Computed values

We ran HISS + one-dimensional multiphonon theory with HSE06 coupling on a defect pair of an indium atom occupying a zinc lattice site and a zinc vacancy in zinc(II) oxide (total magnetic moment 1 μB for q = 0 and 0 μB for q = -1) (remark: from an extrapolated curve; near or past the s-wave limit, so it only shows fast capture; depends on where the coupling is taken; such values missed their lab check badly, and real capture can be far faster) and found that its direct multiphonon-emission cross section for valence-band hole capture at room temperature, q = -1 is 1.5e-13 cm². We ran r2SCAN + one-dimensional multiphonon theory with HSE06 coupling on a zirconium atom occupying a cadmium lattice site in cadmium(II) telluride (total magnetic moment 0 μB for q = +2 and 1 μB for q = +1) (remark: other routes probably dominate; such values missed their lab check badly, and real capture can be far faster) and found that its direct multiphonon-emission cross section for conduction-band electron capture at room temperature, q = +2 is 1.2e-21 cm². When an osmium atom occupying a gallium lattice site in gallium(III) arsenide (total magnetic moment 0 μB for q = +1 and 1 μB for q = 0) is calculated with HISS + one-dimensional multiphonon theory with HSE06 coupling (remark: other routes probably dominate; such values missed their lab check badly, and real capture can be far faster), the direct multiphonon-emission cross section for valence-band hole capture at room temperature, q = 0 is 1.6e-22 cm². When a defect pair of a sulfur atom occupying a nitrogen lattice site and a nitrogen vacancy in gallium(III) nitride (total magnetic moment 1 μB for q = +1 and 0 μB for q = 0) is calculated with r2SCAN + one-dimensional multiphonon theory with HSE06 coupling (remark: such values missed their lab check badly, and real capture can be far faster), the direct multiphonon-emission cross section for conduction-band electron capture at room temperature, q = +1 is 6.3e-15 cm². When a nitrogen atom occupying an oxygen lattice site in ordered Hf0.5Zr0.5O2 (space group Pc) (O site, 2 Hf + 2 Zr neighbours at a mean 2.19 Å, net moment 1 μB at charge +4 and 0 μB at charge +3) is calculated with DD-r2SCAN + one-dimensional multiphonon theory with HSE06 coupling (remark: it has rearranged away from the named sites; one charge is never the lowest (negative U); the host also self-traps holes; from an extrapolated curve; the repulsion is overstated; such values missed their lab check badly, and real capture can be far faster), the direct multiphonon-emission cross section for valence-band hole capture at room temperature, q = +3 is 5.8e-19 cm². We ran HISS + one-dimensional multiphonon theory with HSE06 coupling on a gallium atom occupying a zirconium lattice site in monoclinic zirconium oxide (space group P21/c) (total magnetic moment 3 μB for q = +2 and 2 μB for q = +1) (remark: the same atoms are lower as another defect; the host also self-traps holes; such values missed their lab check badly, and real capture can be far faster) and found that its direct multiphonon-emission cross section for valence-band hole capture at room temperature, q = +1 is 2.1e-18 cm². We ran HSE06 + one-dimensional multiphonon theory on a nitrogen atom occupying an oxygen lattice site in theta-aluminium oxide (O site in a shell of 3 Al, mean radius 1.79 Å, charge states 0 and -1 with net moments of 1 μB and 0 μB respectively, the -1 state being metastable) (remark: depends on where the coupling is taken; such values missed their lab check badly, and real capture can be far faster) and found that its direct multiphonon-emission cross section for conduction-band electron capture at room temperature, q = 0 is 9e-22 cm², its direct multiphonon-emission cross section for conduction-band electron capture at 150 K, q = 0 is 5.6e-22 cm², its direct multiphonon-emission cross section for conduction-band electron capture at 450 K, q = 0 is 2.8e-21 cm², its electron capture coefficient C_n at room temperature by direct multiphonon capture, initial charge state 0 is 1.7e-14 cm³/s and its E_σ for electron capture near 300 K, initial charge state q = 0 is 0.05 eV. We ran HSE06 + one-dimensional multiphonon theory on an iridium atom occupying a tin lattice site in rutile stannic oxide (total magnetic moment 2 μB for q = +1 and 1 μB for q = 0) (remark: other routes probably dominate; depends on where the coupling is taken; such values missed their lab check badly, and real capture can be far faster) and found that its direct multiphonon-emission cross section for valence-band hole capture at room temperature, q = 0 is 3.1e-22 cm², its direct multiphonon-emission cross section for valence-band hole capture at 150 K, q = 0 is 1.9e-22 cm², its direct multiphonon-emission cross section for valence-band hole capture at 450 K, q = 0 is 7.9e-22 cm², its hole capture coefficient C_p at room temperature by direct multiphonon capture, initial charge state 0 is 3.1e-15 cm³/s and its apparent activation energy E_σ for hole capture at charge 0, from the cross-section near 300 K is 0.04 eV. We ran HISS + one-dimensional multiphonon theory with HSE06 coupling on interstitial O next to interstitial O in β-Si3N4 (space group P63/m) (net spin 1 μB at charge -1 and 0 μB at charge -2) (remark: from an extrapolated curve; other routes probably dominate; such values missed their lab check badly, and real capture can be far faster) and found that its direct multiphonon-emission cross section for valence-band hole capture at room temperature, q = -2 is 1.1e-16 cm². We ran HISS + one-dimensional multiphonon theory with HSE06 coupling on a nitrogen atom occupying an oxygen lattice site in anatase (titania) (spin state with total moment 2 μB for defect charge +3 and 1 μB for defect charge +2, metastable form of the defect at charge +3) (remark: one charge is never the lowest (negative U); a lower electronic state was found; one vibration describes it poorly; the host also self-traps holes; such values missed their lab check badly, and real capture can be far faster) and found that its direct multiphonon-emission cross section for valence-band hole capture at room temperature, q = +2 is 4.2e-17 cm². When Rh on In's site in bixbyite In2O3 (space group Ia-3) (on the In site with 6 O neighbours at a mean 2.18 Å, net spin 1 μB at charge +1 and 0 μB at charge 0) is calculated with r2SCAN + one-dimensional multiphonon theory with HSE06 coupling (remark: other routes probably dominate; such values missed their lab check badly, and real capture can be far faster), the direct multiphonon-emission cross section for conduction-band electron capture at room temperature, q = +1 is 6.7e-16 cm². We ran DD-r2SCAN + one-dimensional multiphonon theory with HSE06 coupling on a defect pair of a substitutional indium atom and an interstitial nickel atom in elemental silicon (total magnetic moment 0 μB for q = +1 and 1 μB for q = 0) (remark: such values missed their lab check badly, and real capture can be far faster) and found that its direct multiphonon-emission cross section for valence-band hole capture at room temperature, q = 0 is 1.1e-14 cm². We ran DD-r2SCAN + one-dimensional multiphonon theory with HSE06 coupling on a defect pair of a lutetium atom occupying a hafnium lattice site and a lutetium atom occupying a hafnium lattice site in m-hafnium dioxide (spin state with total moment 1 μB for defect charge -1 and 0 μB for defect charge -2, metastable form of the defect at charge -2) (remark: one charge is never the lowest (negative U); the pair isn't bound at some charges; the host also self-traps holes; from an extrapolated curve; near or past the s-wave limit, so it only shows fast capture; such values missed their lab check badly, and real capture can be far faster) and found that its direct multiphonon-emission cross section for valence-band hole capture at room temperature, q = -2 is 2.9e-12 cm². When a defect pair of a calcium atom occupying an aluminum lattice site and a nitrogen vacancy in aluminium nitride (total magnetic moment 1 μB for q = -1 and 0 μB for q = -2) is calculated with HISS + one-dimensional multiphonon theory with HSE06 coupling (remark: a lower electronic state was found; depends on where the coupling is taken; such values missed their lab check badly, and real capture can be far faster), the direct multiphonon-emission cross section for conduction-band electron capture at room temperature, q = -1 is 2.3e-19 cm². When a carbon atom occupying a boron lattice site in boron nitride (space group F-43m) (total magnetic moment 1 μB for q = 0 and 0 μB for q = -1) is calculated with HSE06 + one-dimensional multiphonon theory (remark: one charge is never the lowest (negative U); near or past the s-wave limit, so it only shows fast capture; such values missed their lab check badly, and real capture can be far faster), the direct multiphonon-emission cross section for conduction-band electron capture at room temperature, q = 0 is 4.3e-14 cm², the direct multiphonon-emission cross section for conduction-band electron capture at 150 K, q = 0 is 6e-14 cm², the direct multiphonon-emission cross section for conduction-band electron capture at 450 K, q = 0 is 3.7e-14 cm², the electron capture coefficient C_n at room temperature by direct multiphonon capture, initial charge state 0 is 7.9e-07 cm³/s and the E_σ for electron capture near 300 K, initial charge state q = 0 is -0.01 eV. We ran HSE06 + one-dimensional multiphonon theory on an interstitial hydrogen atom in zircon (ZrSiO4) (spin state with total moment 1 μB for defect charge 0 and 0 μB for defect charge -1, metastable form of the defect at charge 0) (remark: one charge is never the lowest (negative U); one vibration describes it poorly; other routes probably dominate; such values missed their lab check badly, and real capture can be far faster) and found that its direct multiphonon-emission cross section for valence-band hole capture at room temperature, q = -1 is 2.6e-17 cm², its direct multiphonon-emission cross section for valence-band hole capture at 150 K, q = -1 is 2.4e-17 cm², its direct multiphonon-emission cross section for valence-band hole capture at 450 K, q = -1 is 5e-17 cm², its hole capture coefficient C_p at room temperature by direct multiphonon capture, initial charge state -1 is 1.6e-10 cm³/s and its apparent activation energy E_σ for hole capture at charge -1, from the cross-section near 300 K is 0.03 eV.